Calculated properties

## a-Ga-Zn-O (cation ratio Ga:Zn = 1:5), O atom (of a hydroxyl; neighbours Zn at 2.02 Å (which has 4 O), Zn at 2.11 Å (5 O), Zn at 2.12 Å (4 O); H at 0.968 Å; 0.97 Å from the defect) at interstitial H (charge +1; as a hydroxyl; nearest metals Zn at 2.3 Å, Zn at 2.4 Å, Zn at 2.5 Å, Zn at 2.7 Å and Zn at 2.7 Å)
LAK ΔSCF on r2SCAN geometries results
remark: a learned potential made the glass; includes a lasting rearrangement of the glass; without the cell's charged background, about 0.2 eV higher per unit of positive charge
ΔBE(O 1s) relative to the O mean in the defect-free film: 1.42 eV

## single Ta dopant replacing a host atom 1.8 Å under the Rh(100) surface
BEEF-vdW on rescaled rev-vdW-DF2 geometries results
remark: the same calculation in rev-vdW-DF2 missed its lab check on pure metals
formation energy of substitutional Ta on the Rh site (referenced to the elemental solids): -2.39 eV
energy of segregation from the corresponding site 3.7 Å deep to this site (negative if favorable): -0.51 eV

## gaseous NHMe, name: methylaminyl radical
B2GP-PLYP-D3(BJ)//ωB97X-D3(BJ) results
remark: not checked against measurements
ionisation energy (vertical): 10.52 eV
adiabatic ionization potential with rearrangement of the cation: 5.96 eV
vertical electron affinity: 0.23 eV
vertical detachment energy of the anion: 0.41 eV

## diamond cubic Si [Fd-3m], interstitial H next to interstitial O, charge 0, spin 1/2, about Cs symmetry, nucleus: Si with 4 Si at 2.35 to 2.36 Å, 5.68 Å from the atom with the most spin, mean of 2 alike
HSE06 results
remark: this charge is never the stable one; probably depends on the cell's size; the isotropic part lacks core polarization
smallest-magnitude principal value of the ²⁹Si hyperfine tensor: -34.2 MHz
intermediate-magnitude principal value of the ²⁹Si hyperfine tensor: -34.8 MHz
²⁹Si principal hyperfine coupling constant of largest magnitude: -38.5 MHz

## reaction Al(CH3CH(CH2)CH3)3Cl* + NiCl* → Al(CH3CH(CH2)CH3)2Cl* + Ni(CH3CH(CH2)CH3)Cl* on Al/Ni-terminated NiAl(110)
harmonic transition-state theory on RPBE//rev-vdW-DF2 results
remark: only an estimate, as no saddle converged
200 °C forward rate constant per site at unit coverages, log10(k/s⁻¹): 13.0
300 °C forward rate constant per site at unit coverages, log10(k/s⁻¹): 13.0
400 °C forward rate constant per site at unit coverages, log10(k/s⁻¹): 13.1
log₁₀(k_−1/s⁻¹), reverse step, per site with θ = 1 for each reacting adsorbate, T = 300 °C: 3.7

## bixbyite Y₂O₃(111) fluorinated to 3.1 bridge-bonded F atoms nm⁻², surface Y atom (bonded to 5 O; 1.1 Å below the surface's top heavy atom; one of 3 alike)
r2SCAN+rVV10 results
d_min(Y–O): 2.18 Å
longest Y–O bond length: 2.43 Å

## SiOCH, modeled as methylated amorphous SiO₂ with 2.8 Si-CH₃ and 1.4 OH per nm², H2 adsorbed on a full inhibitor layer of (dimethylamino)trimethylsilane (bound by SiMe3(NMe2) + H* → SiC3H9* + C2H7N; 0.7 per nm²), 1.45 nm² cell
transition-state theory on optB88-vdW//r2SCAN+rVV10 results
remark: r2SCAN+rVV10 missed its lab check on layers' densities and losses; one patch of a glass that a learned potential made; the slab may have a lower form
log10 of the molecular desorption rate constant in s⁻¹ at 150 °C: 11.7
log10 of the molecular desorption rate constant in s⁻¹ at 250 °C: 11.7
log10 of the molecular desorption rate constant in s⁻¹ at 350 °C: 11.6
log10 of the molecular desorption rate constant in s⁻¹ at 450 °C: 11.5

## gas-phase reaction HfCp(NMe2)3 + HF → HfCpF(NMe2)2 + HNMe2
CCSD(T)//PBE0-D3(BJ) results
remark: not checked against measurements
heat of reaction at 298 K (ΔH, negative if exothermic): -112.1 kJ mol⁻¹

## wurtzite Al0.75Sc0.25N with La on 8.33% of the cation sites, (0001) film at +2% biaxial strain, one quasi-random Al32Sc12La4N48 cell
r2SCAN+rVV10 results
mean Z*_⊥(N), perpendicular to c: -2.84 e
mean Z*_33 of N (3 ∥ c): -3.02 e

## gas-phase dissociative electron attachment e⁻ + Si(OMe)2(OtBu) → Si(OMe)2 + OtBu⁻
B2GP-PLYP-D3(BJ)//ωB97X-D3(BJ) results
remark: not checked against measurements
thermodynamic threshold (T = 0 K): 1.13 eV

## inward migration of nitrogen at the Al/Ir-terminated (110) surface of IrAl, 2.0 N atoms/nm², from its most stable site on the surface to that up to 2.15 Å deep
r2SCAN+rVV10 + harmonic transition-state theory on rescaled rev-vdW-DF2 geometries and vibrations results
remark: not checked against measurements
common logarithm of the first-order rate constant (s⁻¹) at 200 °C: -13.2
common logarithm of the first-order rate constant (s⁻¹) at 300 °C: -8.7
common logarithm of the first-order rate constant (s⁻¹) at 400 °C: -5.5

## the gas-phase reaction MoOBr → MoBr + O
a collision-limit estimate on ωB97M(2)//PBE0-D3(BJ) with Lindemann falloff results
remark: not checked against measurements
log k upper limit (base 10, k in s⁻¹) at 300 °C and 100 Pa N₂: -46.7

## β-Si₃N₄(0001) surface with OH and NH densities of 6.0 and 6.0 nm⁻², respectively, reaction EtOH → OEt* + H* (by O-H scission, opening one of the surface's Si-N bonds; EtOH = ethanol), 1.50 nm² cell, gas at 10 Pa
transition-state theory on rev-vdW-DF2//r2SCAN+rVV10 results
remark: this method missed its lab check on sticking probabilities; the slab has a lower form; with estimated vibrations
log10 of the rate constant from the adsorbed state in s⁻¹ at 250 °C: -8.1

## polar o-ZrO₂ with 6.25% of the cations replaced by Ge, (111) film at -1% biaxial strain, one quasi-random Zr30Ge2O64 cell, uniform polarization reversal with the polar and spacer layers swapping roles
LDA results
remark: the same calculation in r2SCAN+rVV10 missed its lab check; real films switch at far lower fields
intrinsic switching field from the maximum slope of the energy path, forward: 7.4 MV/cm
ideal coercive field from the steepest point of the switching energy profile, backward: 7.4 MV/cm

## thermal ALD of Mo on Mo(110) from Mo((CH3)3CN)2Cl2, then AlH3(N(CH3)3), doses: 10 Pa for 2 s then 100 Pa for 10 s, with 5 s purges
a mean-field microkinetic model on RPBE//rev-vdW-DF2 (worse than guessing on published processes) results
remark: this model missed its lab check; the model has no sink for the precursor's carbon, so any that stays limits growth; the cycles deposit an excess of the co-reactant's metal, with solid AlN favoured; the co-reactant alone keeps depositing its own metal
net number of Mo atoms deposited per unit area per cycle at 200 °C: 0.00 atoms/nm²
net number of Mo atoms deposited per unit area per cycle at 300 °C: 0.055 atoms/nm²

## Si/Ti-terminated C54-TiSi₂(131) with one Ti atom at 2.8 Å depth replaced by I, axes a < b < c, I relaxes off the site
rev-vdW-DF2 results
remark: this method missed its lab check on pure metals; a host atom moved far off its site; metastable, as a structure with a displaced host atom lies over 1 eV lower
energy to replace one titanium atom with iodine, referred to gaseous HI less half a molecule of H₂ and to solid titanium: 5.52 eV

## gaseous Ru(CNMe), name: (methyl isocyanide)ruthenium
CCSD(T)//ωB97X-D3(BJ) results
remark: not checked against measurements; spin-contaminated
EA_ad: 1.16 eV
vertical detachment energy of the anion: 1.26 eV

## CuAl2 [I4/mcm], free-standing 0.37 nm thick (101) film, 6 atomic layers, both faces Al-terminated and cut 0.34 Å above the next Cu layer
PBEsol on rescaled r2SCAN geometries results
Fermi-level DOS per atom: 0.524 states/(eV atom)

## CoSi₂(111) without adsorbates, its outer trilayer consisting of one Co plane between two Si planes, C atom (in C8H21N2Si; bonded to 2 H, N and C; one of 4 alike) of reacted SiH2(NEt2)2 (split into C8H21N2Si (on Co and Si) and H (on Co)), coverage 0.91 per nm²
PBEsol ΔSCF on r2SCAN+rVV10 geometries results
remark: its lab check passed, but had no case like this; other products may be lower
C 1s binding energy (referenced to the Fermi level, calibrated to one measured line): 285.96 eV

## CHC/Al₃Ta(110) adlayer system with Al termination, 1.4 nm² cell
r2SCAN+rVV10//rev-vdW-DF2 results
remark: not checked against measurements; the surface itself rearranges; may be far too high, as forms that rebuild the surface were set aside
mean energy of formation per adsorbate from CH₄(g) and H₂(g) at 10.8 per nm²: 3.97 eV

## bare RuAl (110) substrate, C atom (bonded to 3 H and C; C-C 1.52 Å) of intact adsorbed GaEt3, coverage 1.00 per nm²
RPBE ΔSCF on r2SCAN+rVV10 geometries results
remark: its lab check passed, but had no case like this; partly dissociated, with a bond stretched by over 18%; at best metastable, as a reacted form is lower
C 1s binding energy (referenced to the Fermi level, calibrated to one measured line): 284.41 eV

## gas-phase reaction [Sr(NH2)2]2 → 2 Sr(NH2)2
r2SCAN-D4//PBE0-D3(BJ) results
remark: not checked against measurements
ΔH_diss(298 K): 277.1 kJ mol⁻¹

## the reaction Nb(N(CH3)2)* → Nb* + N(CH3)2* on Si-terminated NbSi2(10-12)
harmonic transition-state theory on r2SCAN+rVV10//rev-vdW-DF2 results
remark: the same calculation in rev-vdW-DF2 missed its lab check on barriers
200 °C forward rate constant, log10(k/s⁻¹): -0.7
300 °C forward rate constant, log10(k/s⁻¹): 1.5
400 °C forward rate constant, log10(k/s⁻¹): 3.0

## monoclinic zirconium oxide, As atom occupying an O lattice site, charge +2, spin 1/2, on the O site with 3 Zr at a mean 2.09 Å, about C1 symmetry, nucleus: Zr with 6 O at 2.03 to 2.34 Å and 1 As at 2.86 Å, 2.86 Å from the atom with the most spin
HSE06 results
remark: this charge is never the stable one
quadrupolar coupling constant of ⁹¹Zr: -42.8 MHz
EFG asymmetry parameter η: 0.87
net spin within the atom's Voronoi cell: 0.100 electrons
N_s↑ − N_s↓ in the atom's PAW sphere: 0.010 electrons
p-orbital spin population in the atom's PAW sphere: 0.005 electrons
d-orbital spin population in the atom's PAW sphere: 0.042 electrons

## gas-phase reaction Sn(acac)2 + H2O → Sn(OH)(acac) + Hacac, acac: acetylacetonato
ωB97M(2)//PBE0-D3(BJ) results
remark: not checked against measurements
heat of reaction at 298 K (ΔH, negative if exothermic): 42.5 kJ mol⁻¹

## molecular O₂ at an interstitial site in a-In-Zn-O (In:Zn atomic ratio 1:2)
HSE06 (relaxed in HSE06) results
remark: a learned potential made the glass; not checked against measurements, and a related check on crystals missed
standard deviation over sites beside voids of the effective correlation energy U: 0.44 eV

## reaction Ru(Me-amd)2(CO)2* + H* → Ru(Me-amd)(CO)2* + HMe-amd* on Ru/Si-terminated CsCl-type RuSi(110), HMe-amd: N,N'-dimethylacetamidine, Me-amd: N,N'-dimethylacetamidinate
r2SCAN+rVV10//rev-vdW-DF2 results
remark: the same calculation in rev-vdW-DF2 missed its lab check; the saddle is only one stage's, and another may be higher; DFT didn't follow the whole path
ΔE‡ from the separately adsorbed reactants: 0.46 eV

## α-GeSe [Pnma], interstitial Na
DD-RSH-CAM results
remark: this charge state isn't settled
d_NN(Na–Se) at q = +1: 2.62 Å
d_NN(Na–Se) at q = -1: 2.64 Å

## gaseous Hf(NMe2)3(SMe)
PBE0-D3(BJ) results
molecular dipole moment: 2.40 D
energy of the highest occupied molecular orbital: -6.01 eV
calculated ΔE_HOMO-LUMO: 5.62 eV
E_ZPE: 742.4 kJ mol⁻¹
S⦵(298 K): 617 J/(mol K)
ω of the strongest IR band (harmonic): 2972 cm⁻¹

## cubic Ge (germanium) [Fd3̄m], in tension along [210], other stresses relaxed
r2SCAN results
bond length d of the most stretched Ge–Ge pair at a tensile strain of 27.5%: 2.720 Å

## W_i within the layer of freestanding monolayer WSe₂ (2H phase) under a biaxial tensile strain of 4%
HSE06 results
remark: not checked against measurements
binding energy of the free neutral atom to the sheet (positive if bound): 4.59 eV

## AlN(101̄0) with coadsorbed OH (one on each surface Al) and H (one on each surface N), etch step *Al + *OH + HBr(g) → *Al-Br + H2O(g) (HBr turning OH into H2O), 0.93 nm² cell
RPBE//r2SCAN+rVV10 results
remark: not checked against measurements; a barrierless path may exist; a higher saddle may lie on the way; the saddle covers only a later part of the step; the saddle covers only part of the step; the surface is metastable, as it has a lower form
reverse barrier from the adsorbed products: 0.77 eV